Calculated properties

According to r2SCAN+rVV10, the Zr monomer at an A step (square microfacet) on Pt(111) (remark: this method missed its lab check on metal adatoms; the adatom is metastable, as it's lower once it enters or rearranges the surface; the slab's magnetism may be an artefact) has an E_ads at the step foot (vs. free atom, negative = bound) of -9.364 eV. According to r2SCAN+rVV10, the Fe monomer at an A step (square microfacet) on Hf(0001) (remark: this method missed its lab check on metal adatoms; the program warned about an electronic state; functionals disagree on its spin; the slab's magnetism may be an artefact) has an E_ads at the step foot (vs. free atom, negative = bound) of -4.682 eV. At the r2SCAN+rVV10 level, a single Mn adatom at a close-packed step of V(110) (remark: this method missed its lab check on metal adatoms; functionals disagree on its spin) shows an E_ads at the step foot (vs. free atom, negative = bound) of -3.654 eV. According to RPBE, a single Ag adatom at a close-packed step of Ir(100) (remark: the same calculation in r2SCAN+rVV10 missed its lab check on metal adatoms) has an E_ads at the step foot (vs. free atom, negative = bound) of -2.591 eV. At the RPBE level, a single Ti adatom at a B step (with a triangular microfacet) of Ti(0001) (remark: the same calculation in r2SCAN+rVV10 missed its lab check on metal adatoms; functionals disagree on its spin) shows an E_ads at the step foot (vs. free atom, negative = bound) of -4.656 eV. According to r2SCAN+rVV10, the Pd monomer at an A step (square microfacet) on Rh(111) (remark: this method missed its lab check on metal adatoms; the slab's magnetism may be an artefact) has an E_ads at the step foot (vs. free atom, negative = bound) of -4.627 eV. According to r2SCAN+rVV10, a single Pt adatom at a B step (with a triangular microfacet) of Ru(0001) (remark: this method missed its lab check on metal adatoms; the slab's magnetism may be an artefact) has an E_ads at the step foot (vs. free atom, negative = bound) of -6.357 eV. According to RPBE, a single Ni adatom at a close-packed step of Al(100) (remark: the same calculation in r2SCAN+rVV10 missed its lab check on metal adatoms; the adatom is metastable, as it's lower once it enters or rearranges the surface) has an E_ads at the step foot (vs. free atom, negative = bound) of -4.650 eV.